DFT results

| Compound | System | Method | Theoretical energy band gap [eV] | experiment |
|---|---|---|---|---|
| c-hafnium oxide | at p = 12 GPa | hybrid DFT (HSE06) | 5.6 | HfO2 (phase not stated): band gap 5.6 eV (approximate, gate dielectric) |